{"formula": "regular Si-N bond in the near-interface region of Si3N4 on the polar surfaces of Al0.25Ga0.75N", "case": "1.1 Å into the amorphous Si3N4 from interface 2, the N face, (000-1), of Al0.25Ga0.75N against Si3N4, total charge 0, reaction: Si-N + HF → Si-F + H-N", "xc": "DFT-r2SCAN", "remark": "one path at one site in one model; the bonds that change differ from those named; may include a change elsewhere in the stack; not checked against measurements", "initial-state energy, EIS, with the lone neutral site and HF in the gas phase as the energy zero [eV]": -0.50, "transition-state energy relative to the isolated neutral site and gas-phase HF [eV]": 2.63, "final-state energy on the reaction path, measured from the unreacted neutral site and isolated HF [eV]": -0.85}